Simulation summary

The (110) surface of ZnHfN2 (space group I-42d) (8.3 Å film) was studied in r2SCAN meta-GGA, where its E<sub>vac</sub> − E<sub>VBM</sub> equals 4.02 eV.
Within HSE06 hybrid DFT, AgYSe<sub>2</sub>(100) surface (space group P-42<sub>1</sub>m, no. 113) (9.9 Å film) is found to have an E<sub>vac</sub> − E<sub>VBM</sub> of 6.57 eV.
Within r2SCAN meta-GGA, NiSrTeO<sub>6</sub>(11-20) surface (space group P312, no. 149) (5.0 Å film) is found to have an E<sub>vac</sub> − E<sub>VBM</sub> of 6.85 eV.
The (100) surface of Ag2InGaTe4 (space group I-42m) (12.5 Å film) was studied in HISS, where its E<sub>vac</sub> − E<sub>VBM</sub> equals 5.27 eV.
Within GGA-PBEsol, Zn<sub>4</sub>MgS<sub>4</sub>Te(11-20) surface (space group R3m, no. 160) (7.9 Å film) is found to have an E<sub>vac</sub> − E<sub>VBM</sub> of 5.54 eV.
LuCa<sub>2</sub>SbO<sub>6</sub>(11-20) surface (space group R-3, no. 148) (5.7 Å film) was studied in GGA-PBEsol, where its E<sub>vac</sub> − E<sub>VBM</sub> equals 5.84 eV.
Within GGA-PBEsol, Pb<sub>3</sub>MgS<sub>3</sub>Se(010) surface (space group Cm, no. 8) (4.1 Å film) is found to have an E<sub>vac</sub> − E<sub>VBM</sub> of 5.01 eV.
Within TASK, TiTl<sub>2</sub>O<sub>3</sub>(100) surface (space group Pnma, no. 62) (18.9 Å film) is found to have an E<sub>vac</sub> − E<sub>VBM</sub> of 5.02 eV.